Simulation summary

Calculations on the etch step (*Si)GeH2F + H2O(g) → *SiH + GeH2F(OH)(g) (H2O breaking the last Ge-Si back bond) on Si(111), with one H on each top Si atom (1.15 nm² cell) with transition-state theory on rev-vdW-DF2//r2SCAN+rVV10 (remark: r2SCAN+rVV10 missed its lab check on barriers) yield a log10 of the rate of crossing the barrier in s⁻¹ (from the gas at 1 Torr, per free site, 25 °C) of -20.4, a log10 of the rate of crossing the barrier in s⁻¹ (from the gas at 1 Torr, per free site, 250 °C) of -10.7, a log10 of the rate of crossing the barrier in s⁻¹ (from the gas at 1 Torr, per free site, 600 °C) of -5.4, a log10 of the rate constant of crossing the barrier in s⁻¹ (from the adsorbed state, 25 °C) of -14.8 and a log10 of the rate constant of crossing the barrier in s⁻¹ (from the adsorbed state, 250 °C) of -3.6.
With transition-state theory on HSE06-D3(BJ)//r2SCAN+rVV10 with a ωB97M-V cluster correction, we obtain for the etch step (*O)SiF3 + HF(g) → *OH + SiF4(g) (HF breaking the last Si-O back bond; once the site has reacted with 1 HF) on low-quartz SiO2 (0001) surface capped with F at 9.7 atoms per nm² (1.44 nm² cell) (remark: r2SCAN+rVV10 missed its lab check on barriers) a log10 of the rate of crossing the barrier in s⁻¹ (from the gas at 1 Torr, per free site, 25 °C) of -14.2, a log10 of the rate of crossing the barrier in s⁻¹ (from the gas at 1 Torr, per free site, 250 °C) of -7.3, a log10 of the rate of crossing the barrier in s⁻¹ (from the gas at 1 Torr, per free site, 600 °C) of -3.6, a log10 of the rate constant of crossing the barrier in s⁻¹ (from the adsorbed state, 25 °C) of -8.3 and a log10 of the rate constant of crossing the barrier in s⁻¹ (from the adsorbed state, 250 °C) of -0.1.